Calculated properties

At the LDA level, wurtzite AlP (P63mc, hexagonal) shows a volume of 20.0 Å³/atom.
At the SevenNet-l3i5 (machine-learned potential) level, Cu5Al3 (P-6m2) shows a formation energy of -0.14 eV/atom.